Calculated properties

compound; symmetry; case; method; remark; result
bare monoclinic HfO2(001); -; ordered monolayer of the sulfonic acid C4H10O3S (R-SO3H → RSO3* + H*, R = butyl, H* on a surface anion); optB88-vdW on rev-vdW-DF2 geometries; "this kind of calculation missed its lab check; at one density or more, includes a rearrangement of the surface"; preferred areal density based on per-molecule energy (2.53 versus 3.79) 2.53 molecules/nm²
W; Im-3m, #229; -; r²SCAN; -; clamped-ion B under isotropic strain 321 GPa
cubic Dy2O3; -; substitutional Si on the O site (Si_O), with chemical potentials relative to the elements of 0 eV for Si and 0 eV for O; r2SCAN with HSE06 band edges; "an unsure finite-size correction; the guest's 4f shell is frozen; not checked against measurements"; "defect formation energy at the valence band maximum (q = +6) -8.91 eV; defect formation energy at the valence band maximum (q = +5) -6.86 eV; defect formation energy at the valence band maximum (q = +4) -4.76 eV; formation energy with the Fermi level at midgap 6.14 eV"
gaseous VI3; -; -; PBE0-D3(BJ); -; energy of the broken-symmetry singlet relative to the triplet 42.0 kJ mol⁻¹